With r²SCAN, we obtain for a Ga atom (bonded to 5 O; 3.16 Å from the defect) at an O vacancy with one H 2.3 Å away (charge -1; as H on metal; the missing O was bonded to 3 In and 1 Ga; the metals nearest to the vacant site are In at 1.9 Å, In at 1.9 Å, Ga at 2.1 Å, In at 2.6 Å and Ga at 3.6 Å) in a-InGaZnO$_4$ (remark: not checked against measurements; a learned potential made the glass; it may ionize in a larger cell; metals trap two of the electrons, and in HSE06 such forms are almost never as stable as charge +1; without the cell's charged background, about 0.2 eV higher per unit of positive charge; with the core hole its sign may differ) an initial-state gallium 1s core-electron binding energy minus its mean value in the film without defects of -0.07 eV and an initial-state ΔBE(Ga 1s) vs. the same atom without the defect of 0.11 eV. With r²SCAN, we obtain for an O atom (bonded to 2 In and 1 Ga; 2.84 Å from the defect) at an O vacancy holding two H (charge +2; as one H on metal and a hydroxyl; the missing O was bonded to 2 Ga and 1 Zn; nearest metals Ga at 1.8 Å, Zn at 1.9 Å, Ga at 2.8 Å, Ga at 3.2 Å and In at 3.5 Å) in a-In–Ga–Zn–O with cation ratio In:Ga:Zn = 10:1:1 (remark: not checked against measurements; a learned potential made the glass; without the cell's charged background, about 0.2 eV higher per unit of positive charge; with the core hole its sign may differ) an initial-state oxygen 1s core-electron binding energy minus its mean value in the film without defects of 0.35 eV and an initial-state ΔBE(O 1s) vs. the same atom without the defect of -0.02 eV. With ωB97M-V/SMD//B3LYP-D4, we obtain for the aqueous oxidation of the Ge-H bond of GeH2(SiH3)-H (a cluster model of SiGe) by H2SO5 (3 further explicit waters, etchant at 1 mol/L, its parts already together, one-step oxidation) (remark: this method missed its lab check) an E$_{elec}$(RC) rel. to isolated reactants of -19.2 kJ/mol and an electronic energy of the product complex relative to the isolated reactants of -424.8 kJ/mol. With r²SCAN on r²SCAN+rVV10 geometries, we obtain for γ-InSe (R3m) with Zn on 3.12% of the In sites (5.3×10²⁰ cm⁻³) (bulk layered crystal, periodic array of neutral dopants, site beside 3 Se and 1 In (in its layer's lower half, along z), at the undoped r2SCAN+rVV10 lattice, site symmetry 3m, no spin-orbit coupling) (remark: the same calculation in HSE06 missed its lab check; another form is close in energy, and other methods may prefer it) a calculated ΔE$_g$ on doping (host-like band edges) of -0.045 eV. With r²SCAN-D4/SMD//B3LYP-D4, we obtain for the aqueous cleavage of the Si-P bond of SiH2(OH)-PH2 (a cluster model of phosphorus-doped silicon) by HF with H3O⁺ (associative reaction path, 1 M etchant as a preformed complex, 3 added explicit waters) (remark: this method missed its lab check) a Gibbs energy of the fourth transition state relative to the separated reactants (Si-P breaks, Si-O breaks and H transfer, 25 °C) of -1.2 kJ/mol and a G(product complex) − G(separated reactants) at 25 °C of -64.4 kJ/mol. Calculations on an O atom (bonded to 1 In, 2 Ga and 1 Zn; 3.14 Å from the defect) at interstitial H (charge -1; as a hydroxyl; nearest metals Zn at 2.2 Å, Ga at 2.2 Å, In at 2.7 Å, Zn at 2.8 Å and Ga at 3.1 Å) in a-In–Ga–Zn–O with cation ratio In:Ga:Zn = 1:2:1 with LAK on r²SCAN geometries (remark: such values missed their lab check; a learned potential made the glass; metals trap two of the electrons, and in HSE06 such forms are almost never as stable as charge +1) yield a C_Q(¹⁷O) of 2.07 MHz. With PW6B95-D3(BJ)//ωB97X-D3(BJ), we obtain for the gas-phase reaction Hf(MeCp)2(CH3)2 + cyclo[OSiH2OSiH2OSiH2] → Hf(OSiH2OSiH2OSiH2(cyclo[C(CH3)CHCHCHCH]))(MeCp)(CH3)2 (second reactant: a molecular model of a siloxane ring of three Si; surface modeled: silica) (remark: not checked against measurements) a ΔH$_r$(T = 298 K) of 63.5 kJ/mol. With LC-ωPBE-D3(BJ)/SMD//B3LYP-D4 with no outer waters, we obtain for the aqueous conversion of [Pt(C6H5N3)(OH)4(H2O)] (octahedral, singlet, ligand bound by 1 ring N, protonated at ring N) to [Pt(C6H4N3)(OH)3(H2O)2] (octahedral, singlet, ligand bound by 1 ring N) (balanced by liquid water; ligand, in any protonation state: benzotriazole) (remark: not checked against measurements) a ΔG° at 25 °C of 8.4 kJ/mol. With r²SCAN+rVV10 with spin–orbit coupling, we obtain for La substitutional at the Mo site of freestanding single-layer 2H-MoTe$_2$ (remark: such values missed their lab check) a charge-state transition level (0/-) referenced to the VBM of 0.49 eV, a charge-state transition level (0/-) under the CBM of 0.55 eV, an ε(0/-1) − E$_{vac}$ of -4.46 eV, a charge-state transition level (-/2-) referenced to the VBM of 1.09 eV, a charge-state transition level (-/2-) under the CBM of -0.05 eV and an ε(-1/-2) − E$_{vac}$ of -3.85 eV. Calculations on O loss from WOF$_4$* to give WF$_4$* and O* on the Si-terminated (112) facet of tetragonal-phase WSi$_2$ already carrying 18.5 W adatoms per nm² (1.24 nm² surface supercell) with harmonic transition-state theory on rev-vdW-DF2 (remark: this method missed its lab check on clean surfaces' barriers; the barrier may be too high, as the path starts above the reactants' lowest state; the surface itself rearranges; the layer is metastable; may be too fast, as any rise to the separated fragments isn't counted; further bonds break past the saddle) yield a log10 of the reactive sticking probability at 300 °C of 0.0. With RPBE, we obtain for bulk diffusion of Ru in fcc Ir (remark: the same calculation in r2SCAN missed its lab check; not relaxed in its magnetic state) an activation energy for migration of the Ru–vacancy pair on Ir sites of 2.68 eV. Calculations on a C atom (bonded to H and 2 C; one of 3 alike) of intact adsorbed pyridine on AlN(0001) with 75% F coverage relative to the top-layer Al sites (coverage 1.00 × 10¹⁴ cm⁻²) with PBEsol ΔSCF on r²SCAN+rVV10 geometries (remark: its lab check passed, but had no case like this; the slab has an unscreened polarization field; the slab's own field lowers the top's lines by roughly 0.55 eV against the substrate's; a bond of the surface opens) yield a C 1s core ionization energy (relative to the vacuum level of the surface with no adsorbate, calibrated using one experimental peak) of 290.84 eV.